First-principles data

r2SCAN gives neutral Ru on the Cu site (Ru_Cu) (site 3 of 3) in tetragonal RuCu3Zn4 (P4/mmm, tetragonal) (32-atom cell, μ_i = μ_i(pure element)) an E_form of 0.55 eV.

MACE-MPA-0 (machine-learned potential) predicts that a neutral vacant Si site (Va_Si) (next to 3 Au) in hexagonal Y2AuCuSi2 (P-6m2, hexagonal) (24-atom cell, μ_i = μ_i(pure element)) has an E_form of 1.77 eV.

SevenNet-0 (machine-learned potential) predicts that a neutral Ge-on-Ru antisite (site 3 of 3) in Sc6Ru5Ge (Immm) (24-atom cell, from the pure elements) has an E_form of -0.53 eV.

r2SCAN gives a neutral Ge vacancy in NaInGe (F-43m) (24-atom cell, from the pure elements) an E_form of 0.78 eV.

r²SCAN+D3(BJ)+SOC predicts that a neutral Zr-on-Pt antisite (next to 3 Se and 3 Te) in ZrPt2Se4Te2 (P3m1) (36-atom cell, from the pure elements) (remark: doubtful: it includes the strain energy of another functional's geometry) has an E_form of -1.67 eV.

PET-OMat-S (machine-learned potential) gives neutral Ge on the C site (Ge_C) (site 7 of 7) in rhombohedral Sn2Si6C7Ge (R3m, rhombohedral) (48-atom cell, μ_i = μ_i(pure element)) an E_form of 1.42 eV.

PET-OMat-S (machine-learned potential) gives a neutral H vacancy in SrZnBiH (P3m1) (36-atom cell, from the pure elements) an E_form of 0.65 eV.

PET-MAD-S 1.6 (machine-learned potential) predicts that a neutral vacant Au site (Va_Au) (12-fold site) in triclinic CaAu10Cu2 (P-1, triclinic) (26-atom cell, μ_i = μ_i(pure element)) has an E_form of 0.78 eV.

MACE-MPA-0 (machine-learned potential) gives a neutral vacant Bi site (Va_Bi) in tetragonal Pd5BiSe (P4/mmm, tetragonal) (28-atom cell, μ_i = μ_i(pure element)) an E_form of 1.97 eV.

r2SCAN gives a neutral Mo vacancy (site 1 of 3) in TaMo2N3 (P-31m) (36-atom cell, from the pure elements) an E_form of 0.50 eV.

PBEsol gives a neutral vacant Ru site (Va_Ru) (next to 4 Rh and 8 Ru) in tetragonal Ru2RhPt (P4mm, tetragonal) (32-atom cell, μ_i = μ_i(pure element)) an E_form of 2.87 eV.

MACE-MPA-0 (machine-learned potential) gives a neutral vacant P site (Va_P) (site 3 of 3) in monoclinic Tc2P3 (C2/m, monoclinic) (phosphorus-rich, 30 atoms/cell) an E_form of 1.92 eV.

HSE06 predicts that a neutral native Sn interstitial (Sn_i) in monoclinic Mg6Sn5Bi (C2/m, monoclinic) (24-atom cell, μ_i = μ_i(pure element)) (remark: doubtful: it includes the strain energy of another functional's geometry) has an E_form of 1.65 eV.

HSE06 predicts that a neutral native F interstitial (F_i) in cubic cadmium hexafluorozirconate (CdZrF6) (Fm-3m, cubic) (32-atom cell, μ_i = μ_i(pure element)) (remark: doubtful: it includes the strain energy of another functional's geometry) has an E_form of 0.92 eV.

PET-OMat-S (machine-learned potential) predicts that a neutral vacant N site (Va_N) (site 2 of 6) in monoclinic ordered Ga3.5Al0.5N3P (Cm, monoclinic) (32-atom cell, μ_i = μ_i(pure element)) has an E_form of 3.41 eV.

PBEsol predicts that a neutral vacant Cr site (Va_Cr) in tetragonal CrCuAl2 (P4/mmm, tetragonal) (32-atom cell, μ_i = μ_i(pure element)) has an E_form of 0.00 eV.

HSE06 gives a neutral vacant Cs site (Va_Cs) in trigonal ordered Cs0.5K0.5CdP (P-3m1, trigonal) (24-atom cell, μ_i = μ_i(pure element)) (remark: doubtful: it includes the strain energy of another functional's geometry) an E_form of 2.05 eV.

rev-vdW-DF2 predicts that a neutral Y-on-Ga antisite in YSc2GaN4 (Pm) (32-atom cell, from the pure elements) (remark: doubtful: it includes the strain energy of another functional's geometry) has an E_form of -2.73 eV.

r2SCAN gives a neutral vacant Br site (Va_Br) in a sheet of scandium oxybromide (ScOBr) (24-atom cell, μ_i = μ_i(pure element)) an E_form of 3.94 eV.

SevenNet-l3i5 (machine-learned potential) predicts that a neutral vacant O site (Va_O) in monoclinic Ti5O (C2/c, monoclinic) (titanium-rich, 36 atoms/cell) has an E_form of -0.41 eV.

rVV10 gives a neutral Pb vacancy in La2PbI2 (R-3m) (35-atom cell, from the pure elements) an E_form of 2.63 eV.

MACE-MPA-0 (machine-learned potential) predicts that a neutral Sc interstitial in Sc8Se (P-62m) (27-atom cell, Se-rich) has an E_form of 2.64 eV.

PBEsol+D3(BJ) predicts that neutral Mg on the Zn site (Mg_Zn) (site 1 of 4) in trigonal MgHgZn4S6 (P3m1, trigonal) (36-atom cell, μ_i = μ_i(pure element)) (remark: doubtful: it includes the strain energy of another functional's geometry) has an E_form of -1.53 eV.

r²SCAN+D3(BJ)-ATM gives a neutral Ge vacancy in AgCuHgGeSe4 (I-4) (32-atom cell, from the pure elements) an E_form of 2.70 eV.

MACE-MPA-0 (machine-learned potential) gives a neutral vacant Nb site (Va_Nb) (site 4 of 5) in tetragonal TaNb14Sn (P4/mmm, tetragonal) (32-atom cell, μ_i = μ_i(pure element)) an E_form of 2.32 eV.

PET-OMAD-S (machine-learned potential) predicts that neutral La on the Ga site (La_Ga) (site 3 of 3) in tetragonal La2Au3ZnGa4 (P-4m2, tetragonal) (30-atom cell, μ_i = μ_i(pure element)) has an E_form of 0.95 eV.

r²SCAN+SOC gives a neutral vacant S site (Va_S) (site 6 of 7) in triclinic ordered Mg0.125Zn0.875S0.875Te0.125 (P1, triclinic) (32-atom cell, μ_i = μ_i(pure element)) (remark: doubtful: it includes the strain energy of another functional's geometry) an E_form of 4.16 eV.

LDA predicts that a neutral vacant Tl site (Va_Tl) in rhombohedral TlO3Cl (R3m, rhombohedral) (35-atom cell, μ_i = μ_i(pure element)) (remark: doubtful: it includes the strain energy of another functional's geometry) has an E_form of 3.13 eV.

HSE06 gives a neutral vacant Zn site (Va_Zn) (site 3 of 3) in monoclinic Hf6CuZn5 (C2/m, monoclinic) (24-atom cell, μ_i = μ_i(pure element)) (remark: doubtful: it includes the strain energy of another functional's geometry) an E_form of 1.99 eV.

PET-MAD-S 1.6 (machine-learned potential) predicts that a neutral Ga vacancy in VCuGa2 (P4/mmm) (32-atom cell, from the pure elements) has an E_form of 1.63 eV.

PBEsol predicts that a neutral Ga-on-Ti antisite in TiGaF5 (C2/c) (28-atom cell, from the pure elements) has an E_form of 4.17 eV.

r²SCAN+SOC predicts that a neutral vacant Al site (Va_Al) (next to 6 Al, 3 Mo and 3 Nb) in trigonal Nb2MoAlC2 (P3m1, trigonal) (48-atom cell, μ_i = μ_i(pure element)) (remark: doubtful: it includes the strain energy of another functional's geometry) has an E_form of 2.18 eV.